Computed values

PaCl4 (protactinium(IV) chloride) (I41/amd), (001) slab, film 7.5 angstroms in thickness
functional: HSE06 hybrid DFT
highest spin moment of any atom: 0.910 μ_B

FeRuTiGe (110) surface (F-43m), film 4.2 angstroms in thickness
functional: DFT-LDA
highest spin moment of any atom: 0.971 μ_B

In8Zn8PO19 (R3m)
functional: PBEsol+D3(BJ)
highest spin moment of any atom: 0.500 μ_B

Fe2YO4 (P2/m)
functional: r2SCAN meta-GGA
highest spin moment of any atom: 3.674 μ_B

Mg2PN3 (Cmc21), Re-on-Mg substitution, 1/16 substitution
functional: AM05
remark: doubtful: differences from other cells or methods may come from unequal k-meshes, smearings or other settings
highest spin moment of any atom: 1.986 μ_B

CrK2FrO4 (100) surface (I-42m), film 6.4 angstroms in thickness
functional: r2SCAN meta-GGA
highest spin moment of any atom: 0.787 μ_B

Sr3V2O8 (strontium orthovanadate) (R-3m), Ir-on-Sr substitution (10-fold site), 1/6 substitution
functional: r2SCAN+D3(BJ)
remark: doubtful: differences from other cells or methods may come from unequal k-meshes, smearings or other settings
highest spin moment of any atom: 1.932 μ_B

HfCrCN (Cm)
functional: r2SCAN+rVV10
highest spin moment of any atom: 2.380 μ_B

NiK2Cl4 (I4/mmm)
functional: r2SCAN+rVV10
highest spin moment of any atom: 1.671 μ_B

Bi2Mn2Ra (I4/mmm)
functional: r2SCAN meta-GGA
highest spin moment of any atom: 4.104 μ_B

Pt4Co3Fe2 (C2/m), Mn-on-Fe substitution, 25% Mn doping
functional: HISS
highest spin moment of any atom: 4.176 μ_B

FeCs2F6 (11-20) surface (P-3m1), film 9.1 angstroms in thickness
functional: HSE06 hybrid DFT
highest spin moment of any atom: 3.414 μ_B